Calculated properties

K2TaWO6 [Fm-3m] by r²SCAN+U → E_form -2.6 eV atom⁻¹